Calculated properties

r2SCAN+rVV10 + transition-state theory with a kT/h prefactor gives a vacant O site near the interface of (001)-oriented monoclinic HfO2 on amorphous SiO2 (6.0 Å into the amorphous SiO2 from interface 1, total charge 0, reaction: Si-Si + NH3 → Si-NH2 + H-Si) (remark: one path at one site in one model; not checked against measurements) a log10 of the zero-point-corrected forward rate per second (at 125 °C) of -8.5, a log10 of the zero-point-corrected forward rate per second (at 400 °C) of 0.5, a log10 of the zero-point-corrected reverse rate per second (at 125 °C) of -14.4 and a log10 of the zero-point-corrected reverse rate per second (at 400 °C) of -3.0.

HSE06 + transition-state theory with a kT/h prefactor gives a dangling bond of Ge3≡Ge• type near the Ge(001)/GeO2 interface (0.9 Å into the Ge from interface 1, total charge 0, reaction: among the atoms of Ge• + NH3, a step that breaks Ge-Ge and N-H and forms Ge-H and Ge-N) (remark: one path at one site in one model; a more direct path may be much lower; an end point may not be fully relaxed; may include a change elsewhere in the stack; more than one step, with one saddle converged; not checked against measurements) a log10 of the zero-point-corrected forward rate per second (at 125 °C) of -14.7 and a log10 of the zero-point-corrected forward rate per second (at 400 °C) of -3.2.

HSE06 + transition-state theory with a kT/h prefactor predicts that an As3≡Ga• dangling bond near the Al2O3/In0.5Ga0.5As(110) interface (1.2 Å into the In0.5Ga0.5As from interface 1, the upper (110) face of In0.5Ga0.5As against Al2O3, total charge +1, reaction: Ga-H + H in a bond of the channel → bare Ga + H2) (remark: one path at one site in one model; the bonds that change differ from those named; the reactants have a lower arrangement; not checked against measurements) has a log10 of the zero-point-corrected forward rate per second (at 125 °C) of 4.3 and a log10 of the zero-point-corrected forward rate per second (at 400 °C) of 8.0.

RPBE + transition-state theory with a kT/h prefactor predicts that a C dangling bond (backed by three Si) near the interface of SiO2 on the polar faces of 4H-SiC (0.8 Å into the 4H-SiC from interface 2, the C face, (000-1), of 4H-SiC against SiO2, total charge 0, reaction: C-H → bare C + H in a nearby bond) (remark: one path at one site in one model; the same calculation in HSE06 missed its lab check) has a log10 of the zero-point-corrected forward rate per second (at 125 °C) of -30.1 and a log10 of the zero-point-corrected forward rate per second (at 400 °C) of -12.3.

r2SCAN + transition-state theory with a kT/h prefactor gives a Si dangling bond back-bonded to three N atoms near the interface of Si3N4 on the polar faces of Al0.25Ga0.75N (5.1 Å into the amorphous Si3N4 from interface 2, the N face, (000-1), of Al0.25Ga0.75N against Si3N4, total charge 0, reaction: among the atoms of Si-H + NH3, a step that breaks Si-H, Si-H and N-H and forms Si-H, Si-H and H-N) (remark: one path at one site in one model; a more direct path may be much lower; not checked against measurements) a log10 of the zero-point-corrected forward rate per second (at 125 °C) of -9.5, a log10 of the zero-point-corrected forward rate per second (at 400 °C) of -0.1, a log10 of the zero-point-corrected reverse rate per second (at 125 °C) of -9.5 and a log10 of the zero-point-corrected reverse rate per second (at 400 °C) of -0.1.

HISS + transition-state theory with a kT/h prefactor gives a near-interface N-Ga3 dangling bond for HfO2 on GaN(0001) (1.1 Å into the GaN from interface 2, the N face, (000-1), of GaN against HfO2, total charge +1, reaction: N-H + H on an anion → bare N + H2) (remark: one path at one site in one model; the bonds that change differ from those named; may include a change elsewhere in the stack; more than one step, with one saddle converged; a lower spin state wasn't relaxed; not checked against measurements) a log10 of the zero-point-corrected forward rate per second (at 125 °C) of -59.8 and a log10 of the zero-point-corrected forward rate per second (at 400 °C) of -29.9.

RPBE + transition-state theory with a kT/h prefactor gives a threefold-coordinated Si atom (O_3≡Si•) near the interface of SiO2 on Si(001) (model 2) (2.6 Å into the amorphous SiO2 from interface 1, total charge 0, reaction: Si-F + H2O → Si-OH + HF) (remark: one path at one site in one model; not checked against measurements) a log10 of the zero-point-corrected forward rate per second (at 125 °C) of -9.6, a log10 of the zero-point-corrected forward rate per second (at 400 °C) of -0.2, a log10 of the zero-point-corrected reverse rate per second (at 125 °C) of 4.7 and a log10 of the zero-point-corrected reverse rate per second (at 400 °C) of 8.3.

HSE06 + transition-state theory with a kT/h prefactor predicts that Si DB with Si_2O backbonding near the HfSiO4/Si(001) interface (0.6 Å into the Si from interface 2, the lower (001) face of Si against HfSiO4, total charge 0, reaction: Si-F + H2O → Si-OH + HF) (remark: one path at one site in one model; not checked against measurements) has a log10 of the zero-point-corrected forward rate per second (at 125 °C) of -10.4, a log10 of the zero-point-corrected forward rate per second (at 400 °C) of -0.6, a log10 of the zero-point-corrected reverse rate per second (at 125 °C) of 0.4 and a log10 of the zero-point-corrected reverse rate per second (at 400 °C) of 5.7.

r2SCAN+rVV10 + transition-state theory with a kT/h prefactor gives a regular Si–O bond near the SiO2/Si0.75Ge0.25(001) interface, with the Si0.75Ge0.25 strained to Si (0.8 Å into the amorphous SiO2 from interface 1, total charge 0, reaction: among the atoms of Si-O + HCl, a step that breaks Cl-H and forms Si-Cl and O-H) (remark: one path at one site in one model; a more direct path may be much lower; not checked against measurements) a log10 of the zero-point-corrected forward rate per second (at 125 °C) of -4.7 and a log10 of the zero-point-corrected forward rate per second (at 400 °C) of 2.7.

HISS + transition-state theory with a kT/h prefactor gives a dangling bond of Ge3≡Ge• type near the Ge(001)/Al2O3 interface (0.7 Å into the Ge from interface 1, the upper (001) face of Ge against Al2O3, total charge 0, reaction: Ge• + NH3 → Ge-NH2 + H) (remark: one path at one site in one model; the bonds that change differ from those named; the released atom ends up bonded, not free; a carrier stays in the bands, so the reacting atoms have another charge; not checked against measurements) a log10 of the zero-point-corrected forward rate per second (at 125 °C) of -4.0, a log10 of the zero-point-corrected forward rate per second (at 400 °C) of 3.1, a log10 of the zero-point-corrected reverse rate per second (at 125 °C) of -8.5 and a log10 of the zero-point-corrected reverse rate per second (at 400 °C) of 0.5.

HSE06 + transition-state theory with a kT/h prefactor predicts that a Si DB backed by three O atoms near the Si0.5Ge0.5(001)/SiO2 interface, Si0.5Ge0.5 strained to Si (3.6 Å into the amorphous SiO2 from interface 2, total charge 0, reaction: Si-H + HCl → Si-Cl + H2) (remark: one path at one site in one model; not checked against measurements) has a log10 of the zero-point-corrected forward rate per second (at 125 °C) of -7.1 and a log10 of the zero-point-corrected forward rate per second (at 400 °C) of 1.3.

r2SCAN + transition-state theory with a kT/h prefactor predicts that N vacancy close to the GaN(0001)/Al2SiO5 interface (4.1 Å into the GaN from interface 1, the Ga face, (0001), of GaN against Al2SiO5, total charge +2, reaction: H in the N vacancy → the vacancy + H on a nearby anion) (remark: one path at one site in one model; not checked against measurements) has a log10 of the zero-point-corrected forward rate per second (at 125 °C) of -14.8, a log10 of the zero-point-corrected forward rate per second (at 400 °C) of -3.2, a log10 of the zero-point-corrected reverse rate per second (at 125 °C) of -2.8 and a log10 of the zero-point-corrected reverse rate per second (at 400 °C) of 3.8.